Simulation summary

GGA-PBEsol predicts that adsorbed Ir cluster of size n = 6 on Cu(111) (unreacted adsorbed state) (remark: the same calculation in r2SCAN+rVV10 missed its lab check; a larger cell may hold a lower, longer shape) has an energy of the heaped or upright form less the flat-lying form of 1.46 eV. GGA-PBEsol gives polar orthorhombic (Pca21) HfO2 with Ba on 3.12% of the cation sites and compensating vacancies on 1.56% of the O sites (at zero stress, one Hf31BaO63 SQS realization, spatially uniform switching, roles of polar and spacer layers exchanged) (remark: not checked against measurements; another path to the same state is lower) a polarisation switching barrier of 93.8 meV per formula unit. optB88-vdW//rev-vdW-DF2 gives SiH3Cl on the Ni/Si-terminated NiSi(010) surface (b < a < c setting) (remark: the same calculation in rev-vdW-DF2 missed its lab check on binding energies; some starts fell apart, so it may be short-lived) a Gibbs free energy change on adsorption (harmonic) at 200 °C and 10 Pa of 0.37 eV, a Gibbs free energy change on adsorption (harmonic) at 300 °C and 10 Pa of 0.62 eV and a Gibbs free energy change on adsorption (harmonic) at 400 °C and 10 Pa of 0.86 eV. RPBE//rev-vdW-DF2 gives cyclic C(CHCH)CHCHCHCH adsorbed on the Ru(0001) surface (remark: the same calculation in rev-vdW-DF2 missed its lab check) a reaction energy of formation from gaseous CH4 and gaseous H2 of 7.96 eV. r²SCAN + Landauer transport predicts that C interstitial at the Σ27 boundary joining (1 -4 1) and (-11 -4 5) planes of two bcc Mo grains, asymmetric, misorientation 35.4° (site ranked 43 of 67 by stability with a machine-learned interatomic potential (1 = most stable), 0.79 solute atoms/nm²) (remark: this method missed its lab check on pure metals' clean boundaries) has a Δγ_GB (specific resistance change from the clean GB) of 0.103 fΩ m², a specific resistance (resistance × area) of 1.05 fΩ m², a mean probability of electron backscattering into the (1 -4 1) grain for incidence from that grain of 56.4 %, a mean probability of electron backscattering into the (-11 -4 5) grain for incidence from that grain of 55.8 % and a Landauer conductance per unit cross-sectional area of 0.5355 ×10¹⁵ S/m². ωB97M-V//ωB97X-D3(BJ) gives F⁻ production by DEA to gas-phase ReOF with ReO as the neutral fragment (remark: not checked against measurements; a ground state's spin is unsure; lacks the spin-orbit correction) a thermochemical reaction threshold ΔE(0 K) of 2.56 eV. rev-vdW-DF2//PBE0-D3(BJ) gives the gas-phase reaction Al(MeCp)Cl2 → AlHCl2 + cyclo[C(CH2)CHCHCHCH] (remark: the same calculation in ωB97M-V missed its lab check on main-group barriers; the saddle lies below the separated products; a bond opens before this saddle, over an unknown barrier) a transition-state enthalpy relative to reactants at 298 K, one step of 174.4 kJ/mol. r²SCAN gives P42/nmc tetragonal ZrO2 containing 12.5% indium and 12.5% niobium on the metal sites (fully relaxed, single Zr24In4Nb4O64 SQS) (remark: not checked against measurements) an average high-frequency dielectric constant ε_∞ of 5.09. r²SCAN+rVV10 predicts that the band of the O-H stretch of OH bonded to Al (3 modes per cell) on amorphous Al2O3 with 7.2 OH per nm² (1.1 nm² cell) (remark: such values missed their lab check in r2SCAN+rVV10; one small patch, and a learned potential made the glass) has an intensity-weighted centroid of the harmonic frequencies of 3870 cm^-1, an anharmonic wavenumber ν̃_anh (Morse approximation) of 3685 cm^-1 and a harmonic vibrational frequency upon H-to-D isotopic substitution of 2818 cm^-1. rev-vdW-DF2//r²SCAN+rVV10 predicts that the reaction Si2H6(g) → SiH3* + SiH3* (dissociative adsorption; the two halves go to the two atoms of one dimer) at whichever two nearby dimer atoms give the lowest path (bare Si and bare Si) on clean Ge(001)-2×1, with its top layer of Si (2.56 nm² cell) (remark: r2SCAN+rVV10 missed its lab check on barriers; a lower path may exist) has an activation energy with respect to the adsorbed reactant of 0.69 eV, an E_TS − E(separated reactants) of 0.15 eV, a reverse activation barrier E_a(rev) of 2.45 eV and an overall kinetic barrier (largest cumulative energy climb between any state and a later one) of 0.69 eV. PBE0-D3(BJ) gives the gas-phase reaction TaCl5(NHMe2) → TaCl5 + HNMe2 (remark: not checked against measurements) an enthalpy of bond dissociation at 298 K of 121.3 kJ/mol and a ΔS(298 K, 1 bar) for the reaction of 173 J/(mol K). LAK on r²SCAN geometries predicts that an O atom (bonded to 3 In and 1 Ga; 3.14 Å from the defect) at interstitial H (charge +1; as a hydroxyl; nearest metals In at 2.5 Å, In at 2.7 Å, In at 2.7 Å, In at 2.9 Å and Ga at 2.9 Å) in a-In–Ga–Zn–O with cation ratio In:Ga:Zn = 3:2:1 (remark: such values missed their lab check; a learned potential made the glass) has a ¹⁷O C_Q of -2.56 MHz. r²SCAN gives an In atom (bonded to 5 O; 3.83 Å from the defect) at interstitial H (charge -1; as H on metal; nearest metals In at 1.8 Å, In at 1.9 Å, Ga at 2.7 Å, Ga at 3.2 Å and In at 3.4 Å) in a-In–Ga–Zn–O with cation ratio In:Ga:Zn = 2:2:1 (remark: not checked against measurements; a learned potential made the glass; usually not the lowest form at this charge; without the cell's charged background, about 0.2 eV higher per unit of positive charge; with the core hole its sign may differ) an In 1s binding energy shift without final-state effects, relative to the In average in the defect-free film of -0.40 eV and a defect-induced initial-state shift in the In 1s binding energy of the same atom of -0.06 eV. r²SCAN ΔSCF on r²SCAN+rVV10 geometries predicts that a surface Rh atom (bonded to 9 Rh, and to 2 C of the adsorbate; 0.2 Å above the adsorbate-free surface's top heavy atom) beside reacted thiophene (rearranged) on clean Rh(111) surface (coverage 1.01 × 10¹⁴ cm⁻²) (remark: its lab check passed, but had no case like this; other products may be lower) has a Rh 3d5/2 core-level binding energy relative to E_F (calibrated against one experimental peak) of 307.10 eV, a XPS chemical shift of Rh 3d5/2 from the substrate component of -0.12 eV, a Rh 3d5/2 CLS in the initial-state approximation, relative to the substrate peak of -0.35 eV and a final-state contribution to the Rh 3d5/2 core-level shift relative to the substrate peak of 0.23 eV. harmonic transition-state theory on RPBE//rev-vdW-DF2 gives the elementary step SiBr2Cl2* + * → SiBrCl2* + Br* on TaSi2(10-12) with Si termination (remark: the reactant is unbound in this method, so this means little) a 200 °C forward rate constant, log10(k/s⁻¹) of 6.2, a 300 °C forward rate constant, log10(k/s⁻¹) of 7.3 and a 400 °C forward rate constant, log10(k/s⁻¹) of 8.1. harmonic transition-state theory on RPBE//rev-vdW-DF2 predicts that H atom transfer from adsorbed PH3 to the Al-terminated θ-CuAl2(001) surface, leaving PH2* has a 200 °C forward rate constant, log10(k/s⁻¹) of 6.9, a 300 °C forward rate constant, log10(k/s⁻¹) of 7.9, a 400 °C forward rate constant, log10(k/s⁻¹) of 8.5, a log10 of the site-normalized backward rate constant in s⁻¹ at unit coverages, 300 °C of 4.6 and a log10 of the reactive sticking probability at 300 °C of -6.2.